Q: What does r2SCAN meta-GGA give for CuVCl2F (C2/m, No. 12) (at 6 GPa)?
A: The largest on-site spin moment is 2.560 μB.

Q: What does rSCAN give for MnSe (P63/mmc, No. 194) (+1% biaxial strain in the (10-10) plane)?
A: The largest on-site spin moment is 4.101 μB.